Q: What does r2SCAN+rVV10 give for the P interstitial in α-Bi2Te3?
A: The nearest-neighbour P–Te distance, charge state +3 is 2.58 angstrom and the nearest-neighbour P–Te distance, charge state -1 is 2.42 angstrom.